Calculated properties

At the DD-PBE0 on HSE06 geometries level, a Fe atom occupying an Al lattice site (Fe_{Al}) in alpha-alumina (charge 0, spin 5/2, about C3 symmetry, nucleus: Al with 6 O at 1.85 to 1.97 Å, 3.56 Å from the atom with the most spin, mean of 3 alike) shows an aluminum-27 nuclear quadrupole coupling eQV_zz/h of 2.21 MHz and a Voronoi atomic spin population ρ of 0.002 electrons.
At the DD-PBE0 on HSE06 geometries level, antisite N on the Al sublattice (N_{Al}) in wurtzite aluminum nitride (charge +1, spin 1/2, about Cs symmetry, nucleus: Al with 4 N at 1.85 to 1.98 Å, 2.8 Å from the atom with the most spin, mean of 2 alike) shows an aluminum-27 nuclear quadrupole coupling eQV_zz/h of 8.62 MHz and a Voronoi atomic spin population ρ of 0.017 electrons.